Simulation summary

AM05 predicts that SrAg5 in P6/mmm has a calculated E_gap of 0.00 eV.

optB88-vdW predicts that Be2Ge2P3Sb in C2, no. 5 has a calculated E_gap of 0.50 eV.

PET-OMat-S (machine-learned potential) gives La3Mg2Zn in Cmmm, no. 65 a bulk modulus of 36 GPa.

PET-OMat-S (machine-learned potential) gives V2Ir3 in I4/mmm (remark: doubtful: the cell is unstable against strain in DFT) a C11 of 164.3 GPa, a C12 of 391.9 GPa, a C13 of 208.1 GPa, a C33 of 333.9 GPa and a C44 of 100.6 GPa.